DFT results

| Crystal | Symmetry | Case | Theory | Remark | Result |
|---|---|---|---|---|---|
| the reaction MoI4* + SiCl3* → MoI3* + SiCl3I* on Mo/Si-terminated tetragonal MoSi2(110) | - | - | rev-vdW-DF2 | this method puts whole depositions too far uphill | reaction energy (each species adsorbed separately) 0.77 eV |
| reactant complex (RC) for Al(N(CH₃)₂)3 + Br → Al(CH₃NCH₂)(N(CH₃)₂)2 + HBr, a gas-phase abstraction | - | in the doublet electronic state | PW6B95-D3(BJ)//ωB97X-D3(BJ) | not checked against measurements | enthalpy at 298 K relative to the separated reactants -213.4 kJ/mol |
| β-Ga2O3 | C2/m | Ca on Ga's site next to interstitial Ga, charge 0, on the Ga site with 6 O at 1.94 to 2.07 Å, atom: Ga with 4 O at 1.94 to 2.04 Å and 1 Ga at 2.25 Å, part of the defect | r2SCAN meta-GGA | - | Bader charge of Ga (ground state) 1.40 e |
| a-InGaZnO₄ | - | reaction In-O + NH3 → In-NH2 + H-O of one molecule with one In-O bond, one reaction site selected for a low transition state, bond length 2.12 Å, 6 O on the attacked In, 1 Zn and 2 In on the leaving O, angles to that bond at O of 116° and 138° | PBE0-D3(BJ) on r2SCAN+rVV10 geometries | a learned potential made the glass | computed gap of the cell at Γ (before the molecule comes) 3.24 eV; computed gap of the cell at Γ (with the molecule beside it, before it reacts) 3.47 eV; computed gap of the cell at Γ (at the transition state) 3.22 eV; computed gap of the cell at Γ (in the product) 3.32 eV |
| alpha-quartz GeO₂ | P3₁21 | vacancy on the Ge sublattice, N↑ − N↓ equivalent to 0 μB at q = 0 and 1 μB at q = -1, higher-lying local minimum at q = 0 | DD-r2SCAN | a lower electronic state was found; it has rearranged away from the named sites; one charge is never the lowest (negative U); one vibration describes it poorly; from an extrapolated curve; such values missed their lab check | Huang Rhys factor (charge -1, from the geometry of charge 0) 98 |
| β-N₄Si₃ | P6₃/m | substitutional Sc impurity at the Si site, net charge -1 e | PBEsol (partly with r2SCAN force constants) + T-matrix | not checked against measurements; the defect's scattering is probably a little low; a charged defect's resonance can depend on the cell's size; this method makes the pure crystal's conductivity far too high | lowest resonant phonon-scattering frequency (sharp or broad, from the scattering phase shifts) 4.7 THz |
| amorphous GaZnO_x (Ga/Zn = 1/1) | - | Ga atom (bonded to 4 O; 3.89 Å from the defect) at interstitial H (charge -1; as H on metal; nearest metals Zn at 1.6 Å, Zn at 1.7 Å, Ga at 3.2 Å, Ga at 3.2 Å and Ga at 3.5 Å) | r2SCAN meta-GGA | such values missed their lab check; a learned potential made the glass; usually not the lowest form at this charge; includes a lasting rearrangement of the glass | quadrupole coupling C_Q of ⁷¹Ga 15.5 MHz; field-gradient asymmetry η 0.70 |
| Si₂V | P6₂22 | interstitial Br (Brᵢ) diffusion, Br on the Si site with that Si atom displaced, fastest direction, in the (001) plane, 1 bar each of HBr and H₂, dilute limit, no compound formation | r2SCAN+rVV10 + harmonic transition-state theory on rescaled r2SCAN geometries and vibrations | not checked against measurements; the lowest interstitial has a host atom off its site, which may take a high barrier to reach; in the undisturbed crystal it would dissolve less, bind to vacancies much more strongly and perhaps move faster; the small cell strains the saddle, raising its energy | log10 of the permeability in atoms/(m s) (100 °C) -121.3; log10 of the permeability in atoms/(m s) (400 °C) -60.0; log10 of the permeability in atoms/(m s) (800 °C) -31.5 |
| SiGe:Zn (F-43m, [Zn] = 1.5×10²¹ cm⁻³, 6.25% of the Ge sublattice) | - | ordered alloy, neutral dopants in a periodic supercell, undoped r2SCAN lattice parameters, without SOC | r2SCAN meta-GGA | not checked against measurements | shift of the valence band edge on doping (aligned at the host's cores) 0.378 eV; spectral weight kept by the valence band edge 86 %; share of the valence band edge on Zn 8.3 %; shift of the conduction band edge on doping (aligned at the host's cores) 0.167 eV; spectral weight kept by the conduction band edge 97 %; share of the conduction band edge on Zn 2.2 % |
| reaction NiO(iPr-dad)* → NiO* + iPr-dad* on Ni(111) | - | iPr-dad: 1,4-diisopropyl-1,4-diazabutadiene | RPBE//rev-vdW-DF2 | this method puts whole depositions too far uphill | reaction energy (each species adsorbed separately) 0.87 eV |
| Si substituting for Hf near the interface of orthorhombic-phase Hf₀.₅Zr₀.₅O₂(100) on amorphous SiO₂ | - | 4.5 Å into orthorhombic Hf₀.₅Zr₀.₅O₂ from interface 1, site bonded to 7 O | r2SCAN meta-GGA | one site in one model; a metastable level in HSE06; the same calculation in HSE06 missed its lab check | transition level above valence band of orthorhombic Hf0.5Zr0.5O2 (0/-1) 4.23 eV; transition level above valence band of orthorhombic Hf0.5Zr0.5O2 (-1/-2) 4.11 eV |
| p(2×2)-reconstructed Si(100) (initially bare, buckled dimers) after an uptake of 16.9 F atoms nm⁻² | - | one impact of a neutral 25 eV Ar atom, normal incidence, aimed 0.1 Å from the highest Si atom, on a line passing 1.43 Å from F 0.7 Å above the top and 1.53 Å from F 0.7 Å above the top, slab at 0 K, at the moment of greatest force on the projectile | r2SCAN meta-GGA | not checked against measurements; one trajectory, not a mean | potential energy (relative to the slab at rest and the projectile far away) 14.22 eV |